perovskite BaTiO3 with 4 K for Ba and 4 Nb for Ti in 8 formula units, one quasi-random cell, stress-free, space group Cc, pseudocubic axes a ≤ b ≤ c | PBEsol on r²SCAN+rVV10 geometries (remark: this method missed its lab check) | clamped-ion permittivity ε∞,a 5.80 | electronic dielectric constant ε∞ along b 5.75 | ε∞ along c 5.75
SrZrO3 (perovskite, 8 f.u.) with 1 La-for-Sr and 1 Li-for-Sr substitutions, Pm-symmetry configuration, lowest in energy of those found, stress σ = 0, pseudocubic directions with c ≥ b ≥ a | PBEsol on r²SCAN+rVV10 geometries (remark: this method missed its lab check) | clamped-ion permittivity ε∞,a 4.71 | electronic dielectric constant ε∞ along b 4.67 | ε∞ along c 4.68
perovskite PbTiO3, (110) film at +2% biaxial strain, space group P1, pseudocubic axes a ≤ b | DFT (PBEsol) (remark: the same calculation in PBEsol on the r2SCAN+rVV10 structure missed its lab check) | clamped-ion permittivity ε∞,a 7.24 | electronic dielectric constant ε∞ along b 6.76 | ε∞ along c 6.89
SrHfO3 in the perovskite structure with 1 H_i and 1 Hf-site In per 8 f.u., stress-free P1 cell, most stable ordering found, pseudocubic frame with a ≤ b ≤ c | DFT (LDA) (remark: the same calculation in PBEsol on the r2SCAN+rVV10 structure missed its lab check) | clamped-ion permittivity ε∞,a 4.41 | electronic dielectric constant ε∞ along b 4.40 | ε∞ along c 4.35